Q: What does HSE06 hybrid DFT give for monoclinic Mg6SeTe5 (C2/m)?
A: The shortest bond length from Te to its first coordination sphere is 2.909 Å and the maximum first-shell bond length around tellurium is 3.043 Å.

Task: estimate the r2SCAN+D3(BJ) result for monoclinic SeTeZr (P21/m).
Answer: shortest bond length from Te to its first coordination sphere 2.898 Å and maximum first-shell bond length around tellurium 2.916 Å

Q: What does HSE06 hybrid DFT give for monoclinic Cd2K2SrTe4 (C2/m)?
A: The shortest bond length from Te to its first coordination sphere is 2.773 Å and the maximum first-shell bond length around tellurium is 2.976 Å.

Q: What does r2SCAN+D3(BJ) give for monoclinic Ga2STe2 (C2/m)?
A: The shortest bond length from Te to its first coordination sphere is 2.663 Å and the maximum first-shell bond length around tellurium is 2.693 Å.

Task: estimate the r2SCAN+D3(BJ) result for monoclinic SSe4TeW3 (Cm).
Answer: shortest bond length from Te to its first coordination sphere 2.714 Å and maximum first-shell bond length around tellurium 2.715 Å

Task: estimate the HSE06 hybrid DFT result for monoclinic HgS2Te3Zn4 (Cm).
Answer: shortest bond length from Te to its first coordination sphere 2.631 Å and maximum first-shell bond length around tellurium 2.806 Å

Q: What does r2SCAN+D3(BJ) give for monoclinic Pt3Se7TeTi (Cm)?
A: The shortest bond length from Te to its first coordination sphere is 2.640 Å and the maximum first-shell bond length around tellurium is 2.884 Å.

Q: What does r2SCAN meta-GGA give for monoclinic CdMnTe2 (Cm)?
A: The shortest bond length from Te to its first coordination sphere is 2.737 Å and the maximum first-shell bond length around tellurium is 2.841 Å.

Task: estimate the r2SCAN meta-GGA result for monoclinic GaIn3S4Te2 (Cm).
Answer: shortest bond length from Te to its first coordination sphere 2.646 Å and maximum first-shell bond length around tellurium 2.782 Å

Q: What does r2SCAN meta-GGA give for monoclinic Ag10SSeTe4 (C2)?
A: The shortest bond length from Te to its first coordination sphere is 2.726 Å and the maximum first-shell bond length around tellurium is 3.097 Å.

Task: estimate the r2SCAN+D3(BJ) result for monoclinic Hf3Se4Te2 (C2/m).
Answer: shortest bond length from Te to its first coordination sphere 2.877 Å and maximum first-shell bond length around tellurium 2.877 Å

Q: What does HSE06 hybrid DFT give for monoclinic AcLaSeTe3Tl2 (C2/m)?
A: The shortest bond length from Te to its first coordination sphere is 3.241 Å and the maximum first-shell bond length around tellurium is 3.501 Å.